First-principles data

r2SCAN+rVV10 gives C16H24N6O6S2 in P-1 a Bader volume averaged over C sites of 10.0 Å^3, a Bader volume averaged over H sites of 4.7 Å^3, a Bader volume averaged over O sites of 17.2 Å^3, a Bader volume averaged over N sites of 16.5 Å^3 and a Bader volume averaged over S sites of 5.2 Å^3.
r2SCAN predicts that AgH2F3 in C2/c has a Bader volume averaged over Ag sites of 18.0 Å^3, a Bader volume averaged over H sites of 0.9 Å^3 and a Bader volume averaged over F sites of 13.8 Å^3.
r2SCAN predicts that Mg3CrN3 in Cmcm has a Bader volume averaged over Mg sites of 5.2 Å^3, a Bader volume averaged over Cr sites of 15.4 Å^3 and a Bader volume averaged over N sites of 16.7 Å^3.
r2SCAN gives ScHf3As4 in I4/mmm a Bader volume averaged over Sc sites of 10.8 Å^3, a Bader volume averaged over Hf sites of 14.2 Å^3 and a Bader volume averaged over As sites of 26.2 Å^3.
r2SCAN gives V7Au in Pm-3 a Bader volume averaged over V sites of 12.6 Å^3 and a Bader volume averaged over Au sites of 22.2 Å^3.
r2SCAN+rVV10 predicts that 1T-ZrSe2 in P-3m1 has a Bader volume averaged over Zr sites of 13.3 Å^3 and a Bader volume averaged over Se sites of 31.8 Å^3.
r2SCAN+rVV10 gives Y6PtTe2 in P-62m a Bader volume averaged over Y sites of 20.9 Å^3, a Bader volume averaged over Pt sites of 37.3 Å^3 and a Bader volume averaged over Te sites of 39.7 Å^3.
r2SCAN+rVV10 predicts that BaAsF in C2/m has a Bader volume averaged over Ba sites of 26.7 Å^3, a Bader volume averaged over As sites of 28.3 Å^3 and a Bader volume averaged over F sites of 17.1 Å^3.
r2SCAN predicts that Bi2MoO6 in P4_2/mnm has a Bader volume averaged over Bi sites of 17.8 Å^3, a Bader volume averaged over Mo sites of 8.7 Å^3 and a Bader volume averaged over O sites of 14.3 Å^3.
r2SCAN gives Sc6PtAl5 in Cmmm a Bader volume averaged over Sc sites of 12.0 Å^3, a Bader volume averaged over Pt sites of 30.7 Å^3 and a Bader volume averaged over Al sites of 24.9 Å^3.
r2SCAN+U predicts that Li4MnCr3(PO4)4 in Pm has a Bader volume averaged over Li sites of 3.2 Å^3, a Bader volume averaged over Mn sites of 10.5 Å^3, a Bader volume averaged over Cr sites of 10.8 Å^3, a Bader volume averaged over P sites of 2.8 Å^3 and a Bader volume averaged over O sites of 14.5 Å^3.
r2SCAN+U predicts that LaMoO4 in Cmcm has a Bader volume averaged over La sites of 18.2 Å^3, a Bader volume averaged over Mo sites of 11.2 Å^3 and a Bader volume averaged over O sites of 15.5 Å^3.
r2SCAN gives CsGa(SeO4)2 in P-3 a Bader volume averaged over Cs sites of 36.8 Å^3, a Bader volume averaged over Ga sites of 6.8 Å^3, a Bader volume averaged over Se sites of 8.3 Å^3 and a Bader volume averaged over O sites of 15.9 Å^3.
r2SCAN predicts that LiPrSn2 in Cmcm has a Bader volume averaged over Li sites of 3.3 Å^3, a Bader volume averaged over Pr sites of 24.6 Å^3 and a Bader volume averaged over Sn sites of 35.2 Å^3.
r2SCAN gives Sr4Pt3Zn in Pmm2 a Bader volume averaged over Sr sites of 20.8 Å^3, a Bader volume averaged over Pt sites of 36.0 Å^3 and a Bader volume averaged over Zn sites of 28.8 Å^3.
r2SCAN predicts that Sr2MgPd3Ga4 in P-4m2 has a Bader volume averaged over Sr sites of 18.9 Å^3, a Bader volume averaged over Mg sites of 7.4 Å^3, a Bader volume averaged over Pd sites of 25.5 Å^3 and a Bader volume averaged over Ga sites of 21.4 Å^3.